Calculated properties

HISS predicts that interstitial H defect near the a-SiO$_2$/β-Ga$_2$O$_3$ interface with (-201) orientation (5.2 Å into the β-Ga2O3 from interface 1, bonded to 1 O at charge +1, bonded to 1 Ga at charge -1, Fermi level at the VBM of β-Ga2O3, against H2 molecules) (remark: one site in one model; its depth differs with its charge; not checked against measurements) has a formation energy of the +1 charge state of -3.91 eV.
r2SCAN-D4/SMD//B3LYP-D4 predicts that the aqueous cleavage of the Si-O bond of Si(C(CH3)3)(OH)2-OSiH3 (a cluster model of a low-k film or a silane's monolayer) by water (helped by H3PO4) (microsolvated by 3 extra waters, 1 mol/L etchant, associative route) (remark: this method missed its lab check; the change with temperature is unreliable) has a log10 of the pseudo-first-order Eyring rate constant per bond in s⁻¹ at 80 °C and 1 mol/L etchant of -6.0 and a log10 of the pseudo-first-order Eyring rate constant per bond in s⁻¹ at 160 °C and 1 mol/L etchant of -4.5.
r2SCAN with HSE06 band edges predicts that Ag at the Li position in rhombohedral LN in R3c (remark: a charge may not be stable) has a zero-phonon line for electron capture in charge state +1 of 3.05 eV, a relaxation energy for electron capture in charge state +1 of 1.12 eV, an avg. phonon energy (e⁻ capture at q = +1) of 54 meV, a S (Huang–Rhys, lower bound) for e⁻ capture at q = +1 of 20.6, a classical NMP barrier (e⁻ capture, initial charge state +1) of 0.84 eV and a luminescence band width at 300 K for capture of an electron by the defect with charge +1 of 0.66 eV.
r2SCAN + T-matrix and Boltzmann transport gives Au at the Hf position in monoclinic hafnia in P2$_1$/c (q = -3, Au relaxed off-site to a vacancy–interstitial-like geometry, no electron–phonon scattering, defect density 1e20 cm⁻³, isotropic average) (remark: this method missed its lab check on dopants that give free carriers; the defect's scattering is probably a little low; the host's anharmonic force constants fit less well than usual) a lattice contribution to the thermal conductivity at 200 K of 10.8 W m-1 K-1, a lattice contribution to the thermal conductivity at 400 K of 6.62 W m-1 K-1 and a lattice contribution to the thermal conductivity at 600 K of 4.95 W m-1 K-1.
r2SCAN+rVV10 on rescaled rev-vdW-DF2 geometries predicts that an atomic F overlayer on Cu(100) (F at a coverage of 5.1 × 10¹⁸ atoms m⁻²) (remark: the same calculation in rev-vdW-DF2 missed its lab check on pure metals) has a mean adsorption energy per F atom, F taken from gaseous HF minus ½ H$_2$, negative if exothermic of -0.57 eV.
PBEsol at r2SCAN's lattice gives a Mg–H defect pair (Mg$_{\mathrm{Al}}$–H$_{\mathrm{i}}$) in rhombohedral LAO (charge -2, C1 symmetry, local vibrational mode: the highest of 3) (remark: may depend on the cell's size and k-points) a harmonic vibrational wavenumber of 1789 1/cm.
HSE06 gives a P–vacancy defect pair (P$_{\mathrm{N}}$–V$_{\mathrm{Ga}}$) in gallium(III) nitride (spin-polarized, total moment 0 μB at charge state -1 and 1 μB at charge state -2) (remark: the same atoms are lower as another defect; a lower electronic state was found; other motions may carry the capture; such barriers missed their lab check, and real ones can be far lower) a Marcus barrier for hole capture in charge state -2 of 0.52 eV.
PBEsol on r2SCAN+rVV10 geometries gives a shorted capacitor of polar (Pca21) Hf0.5Zr0.5O2 (001) between TaC(001) electrodes (8 cation planes thick, ordered alloy, rock-salt TaC strained to fit the film, abrupt single-domain model, polarization counted from cubic fluorite) (remark: the same calculation in r2SCAN+rVV10 missed its lab check; the electrode is strained by up to 5.3%; includes any change in the interface's bonding) a change in electron barrier height on polarisation reversal (pointing away from the electrode minus towards it) of 1.45 eV.
RPBE on r2SCAN geometries gives vacancy-mediated migration of Ta in IrAl in Pm-3m (Al-site substitutional–vacancy pair, vacancy also on the Al site) (remark: the same calculation in r2SCAN missed its lab check; may not be converged with the cell's size) an activation energy of diffusion at a fixed vacancy concentration of 3.30 eV.
rev-vdW-DF2 gives out-diffusion of hydrogen at the (10-11) face of ruthenium (initial state: most stable site 2.15–4.3 Å deep, final state: most stable subsurface site down to 2.15 Å, moving atom: the most weakly adsorbed of 7 H per cell (10.6 nm⁻²), others remain adsorbed) (remark: not checked against measurements) an overall activation energy (no ZPE) of 0.81 eV, a ZPE(TS) − ZPE(IS) of 0.05 eV and an attempt frequency ν$_0$ (T = 300 °C) of 8.9e+12 s⁻¹.
G0W0@ωB97X-D3(BJ)//ωB97X-D3(BJ) gives gaseous ZnMe(SiMe3) (name: methyl(trimethylsilyl)zinc) an IE of occupied level 1, numbered from the top with degenerate levels merged of 8.4 eV.
HSE06 gives Ga on Si's site near the interface of SiO2 on the polar faces of GaN (2.0 Å into the amorphous SiO2 from interface 1, the Ga face, (0001), of GaN against SiO2, at a site bonded to 4 O) (remark: one site in one model; shallow levels aren't counted) a charge state with minimum formation energy at the GaN VBM of 1 e and a q(E$_F$ = E$_{CBM}$), GaN of -1 e.
rev-vdW-DF2 gives NH adsorbed on Al/Ni-terminated NiAl(110) precovered with 5.3 Al(CH3) per nm² (0.94 nm² cell) (remark: an adsorbed state may be short-lived) a d$_{min}$(N–Ni), adsorbate N to surface Ni of 2.01 angstrom, a d$_{min}$(N–Al), adsorbate N to surface Al of 2.01 angstrom and a d(N–H) in the adsorbate of 1.03 angstrom.
harmonic transition-state theory on rev-vdW-DF2 gives the reaction HCl* → Cl* + H* on Si-terminated tetragonal WSi2(112) precovered with 12.1 F per nm² (1.24 nm² cell) (remark: this method missed its lab check on clean surfaces' barriers; the layer has a lower arrangement that the search missed; the surface itself rearranges; the layer rearranges into a higher form than its reference, and a lower one may exist; the search may have missed a lower arrangement of the layer; may include a further rebuilding of the surface; the saddle is mainly another motion than the bond's breaking) a log10 of the reactive sticking probability at 300 °C, assuming no blocking by the layer of -7.7.
r2SCAN gives GaSb in F-43m a unit-cell edge length a of 6.135 angstrom. In experiments on it, a = 6.1 Å (cubic).
DD-RSH-CAM gives Hf at the Mg position in MgZnO$_2$ in Pmc2$_1$ (ordered alloy) (remark: this charge state isn't settled) a distance between Hf and its nearest neighbor O in the +2 charge state of 1.95 angstrom and a Hf dopant offset from the lattice site at q = +2 of 0.08 angstrom.
B3LYP-D4/C-PCM predicts that the second TS of aqueous Si–O bond scission by the HF/H$_3$O⁺ pair in Si(OSiH$_3$)$_2$F-OSiH$_3$ (a molecular model of SiO$_2$) (3 further explicit waters, etchant at 1 mol/L, its parts already together, associative path; at this point: H transfer) has a magnitude of the imaginary vibrational frequency of 479 1/cm.
r2SCAN predicts that a Be–vacancy defect pair (Be$_{\mathrm{Al}}$–V$_{\mathrm{N}}$) in aluminum nitride (charge state 0, Cs symmetry) has a ⟨d(Be–N)⟩ over 3 N neighbors of the defect Be of 1.717 angstrom and a net μ$_{spin}$ of 0 μ_B.
ωB97M-V/SMD//B3LYP-D4 gives the third transition state in the aqueous cleavage of the Si-O bond of SiF3-OAl(OH)2(H2O) (a cluster model of a silicate of Al) by HF with H3O⁺ (3 further explicit waters, etchant at 1 mol/L, its parts already together, associative path; at this point: Si-O forms) a Wiberg bond index of the Si–O bond to the leaving group of 0.57, an IAO charge on the central Si atom of 2.06 e, an IAO charge q(O) of the leaving atom of -0.83 e and a Wiberg bond index (WBI) for the incipient Si–O bond of 0.05.
r2SCAN gives O on As's site in zinc-blende AlAs in F-43m (charge -1, Cs symmetry, local vibrational mode: the 2nd highest of 8) a harmonic ¹⁶O → ¹⁸O isotope shift for the defect O atom of -8.5 1/cm.
LAK ΔSCF on r2SCAN geometries predicts that a metal with a share of the trapped electrons at an O vacancy (charge 0) in amorphous In-Ga-Zn oxide (In:Ga:Zn = 4:1:1) (remark: not checked against measurements; a learned potential made the glass; some sites aren't minima in HSE06) has an average Ga 2p binding energy shift for 8 sites occupied by Ga, with respect to the Ga average in the defect-free film of -0.44 eV, a lowest Ga 2p chemical shift from the mean gallium binding energy in the defect-free film (8 sites where the atom is gallium) of -0.91 eV, a highest Ga 2p core-level shift among 8 Ga sites, relative to the mean Ga 2p binding energy of the defect-free film of -0.15 eV and an intersite spread in the chemical shift of the Ga 2p photoelectron binding energy (1σ, restricted to the 8 sites where that atom is Ga) of 0.24 eV.
G0W0@ωB97X-D3(BJ)//ωB97X-D3(BJ) gives gaseous InMe2(NMe2) (name: (dimethylamido)dimethylindium) (remark: not checked against measurements) an IE of occupied level 8, numbered from the top with degenerate levels merged of 14.6 eV, an IE of occupied level 9, numbered from the top with degenerate levels merged of 14.9 eV, an IE of occupied level 10, numbered from the top with degenerate levels merged of 15.5 eV, an IE of occupied level 11, numbered from the top with degenerate levels merged of 19.4 eV, an IE of occupied level 12, numbered from the top with degenerate levels merged of 21.5 eV and an IE of occupied level 13, numbered from the top with degenerate levels merged of 22.4 eV.
HISS gives Ga on Al's site near the interface of Al2O3 on GaN(0001) (2.8 Å into the amorphous Al2O3 from interface 1, the Ga face, (0001), of GaN against Al2O3, at a site bonded to 6 O, Fermi level at the VBM of GaN, against α-Ga and fcc Al) (remark: one site in one model; a hybrid's energy for a metal is a doubtful reference; not checked against measurements) a formation energy of the 0 charge state of 3.29 eV.
PBEsol gives interstitial Be in c-boron arsenide (in the lowest-energy configuration along its migration path) (remark: not checked against measurements) an isotropic elastic dipole in charge state +2 with the Fermi level at the VBM (positive for lattice expansion) of 6.2 eV.